Calculated properties

Formula, Case, Functional, Remark, Lower limit of log10 of the uptake rate on TiN(100) over that on SiO₂ at 250 °C, Lower limit of log10 of the uptake rate on TiN(100) over that on SiO₂ at 400 °C, Lower limit of log10 of the uptake rate on TiN(100) over that on SiO₂ at 550 °C, Upper bound on log10(r_TiN(100)/r_SiO₂) at 250 °C, Upper bound on log10(r_TiN(100)/r_SiO₂) at 400 °C, Upper bound on log10(r_TiN(100)/r_SiO₂) at 550 °C
bare TiN(100) versus amorphous SiO₂ with 4.1 OH per nm², "initial uptake of MoO2Br2 after the inhibitor butanethiol (100 Pa; a full layer wherever it stays), precursor pressure of 10 Pa", transition-state theory on optB88-vdW//r²SCAN+rVV10 (no better than guessing on published processes), "r2SCAN+rVV10 missed its lab check on sticking probabilities; first steps on ideal surfaces, not a film's selectivity; one patch of a glass that a learned potential made; the limits are for a further step that takes 1 s or no time; the slab has a lower form; this approach missed its lab check on selectivity; uptake on TiN(100) is rough", -12.1, -9.3, -9.2, -9.2, -7.1, -5.7